Computed values

LAK on r2SCAN geometries predicts that a Zn atom (bonded to 5 O; 2.81 Å from the defect) at interstitial H (charge +1; as a hydroxyl; nearest metals Zn at 2.4 Å, Zn at 2.5 Å, Ga at 2.6 Å, In at 2.8 Å and Zn at 2.8 Å) in amorphous InGaZnO4 cooled from the melt at 270 K/ps (remark: such values missed their lab check; a learned potential made the glass; includes a lasting rearrangement of the glass) has a quadrupole coupling C_Q of ⁶⁷Zn of 14.1 MHz.